DFT results

Within DFT-PBEsol, α-trigermanium tetranitride (ε_biax = -1.6% in the (0001) plane) is found to have a hole mass (harmonic mean over directions) of 1.446 m_e. Within DFT-r2SCAN, thenardite (Na2SO4) (space group Fddd) (+1.5% biaxial strain in the (001) plane) (remark: doubtful) is found to have a hole mass (harmonic mean over directions) of 5.927 m_e. Within DFT-PBE, rhombohedral scandium zinc aluminum oxide ScZnAlO4 (space group No. 160) (remark: doubtful) is found to have a hole mass (harmonic mean over directions) of 1.826 m_e. Within GFN1-xTB (tight binding), rhombohedral tungsten molybdenum sulfide WMoS4 (space group No. 160) (+1.5% [1-100] uniaxial strain) (remark: doubtful: it relaxed to a cell whose proportions differ from the given one's by over 8%) is found to have a hole mass (harmonic mean over directions) of 0.640 m_e, an energy relative to the unstrained cell of 1.914 meV/atom and a uniaxial stress, positive in tension of 2.376 GPa. anatase titanium(IV) oxide (space group No. 141) (ε_biax = -1.2% in the (001) plane) was studied in DFT-PBE, where its hole mass (harmonic mean over directions) equals 1.546 m_e, its energy relative to the unstrained cell equals 2.793 meV/atom and its mean in-plane stress, positive in tension equals -3.073 GPa. Experiment gives unstrained TiO2 (anatase, I41/amd) a hole mass of 0.8 m_e (298 K). tetragonal barium zirconium hafnium oxide Ba3ZrHf2O9 (space group No. 123) (ε_biax = +0.5% in the (001) plane) was studied in DFT-PBE (remark: doubtful), where its hole mass (harmonic mean over directions) equals 1.197 m_e. Within DFT-PBEsol, orthorhombic aluminum orthotantalate (space group No. 36) (under 6 GPa pressure) (remark: doubtful) is found to have a hole mass (harmonic mean over directions) of 1.167 m_e. monoclinic Sc2GeSiO7 (space group No. 8) was studied in DFT-PBEsol (remark: doubtful), where its hole mass (harmonic mean over directions) equals 2.772 m_e.